formula; space group; system; method; result
Ir₃V₂; Immm, orthorhombic; at 12 gigapascals; r2SCAN; density of electronic states g(E) within roughly 0.2 eV on either side of the Fermi level 0.878 states/eV per atom
Al₄CuIr₅; P4/mmm, tetragonal; -; HSEsol; density of electronic states g(E) within roughly 0.2 eV on either side of the Fermi level 0.173 states/eV per atom
AuInSn; F4̄3m, cubic; -; LDA; "density of electronic states g(E) within roughly 0.2 eV on either side of the Fermi level 0.331 states/eV per atom; ⟨v_F⟩ 10.85 10⁵ m/s; modulus of rigidity (Hill average) 17.63 GPa; E_Hill 49.43 GPa; elastic constant C11 108.9 GPa; elastic constant C12 71.24 GPa"
TiPtS3Se; P3m1; +0.8% biaxial strain in the (0001) plane; rVV10; "density of electronic states g(E) within roughly 0.2 eV on either side of the Fermi level 0.314 states/eV per atom; energy relative to the unstrained structure 1.246 meV/atom; average in-plane stress (tensile positive) 1.203 GPa"